DFT results

[r2SCAN] CsIn9As8Te2 (space group I-4m2), (0 0 1)-oriented surface: surface energy γ = 0.3 J m⁻²
[r2SCAN] Mg3BeGa5 (space group P321), (01-11)-oriented surface: surface energy γ = 0.9 J m⁻²
[r2SCAN] omega-Hf, (30-31)-oriented surface: surface energy γ = 2.1 J m⁻²
[r2SCAN] K2Ta3S6 (space group P63/mcm), (0001) surface: surface energy γ = 0.4 J m⁻²
[r2SCAN] SrZr4N6 (space group P2/m), (0 0 1)-oriented surface (remark: may be polar): surface energy γ = 1.9 J m⁻²
[r2SCAN+rVV10] Lu2CdSe4 (space group Imma), (001) surface (remark: may be polar): surface energy γ = 0.7 J m⁻²
[r2SCAN+rVV10] Zn4In3GaAs4Te4 (space group P1), (4 0 -3)-oriented surface: surface energy γ = 0.6 J m⁻²
[r2SCAN] YZrRe3Os (space group R3m), (02-21) surface: surface energy γ = 2.6 J m⁻²
[r2SCAN] ZnBe3Te4 (space group P-43m), (3 1 0)-oriented surface (remark: perhaps lowered by a distortion): surface energy γ = 0.6 J m⁻²
[r2SCAN] Zn2PtO4 (space group P4122), (1 1 0)-oriented surface (remark: may be polar): surface energy γ = 1.8 J m⁻²
[r2SCAN+rVV10] Bi4SbS7 (space group Cm), (0 0 1)-oriented surface: surface energy γ = 0.3 J m⁻²
[r2SCAN] Ni4Zn2AlGe (space group I4/mmm), (312) surface, no spin: surface energy γ = 1.6 J m⁻²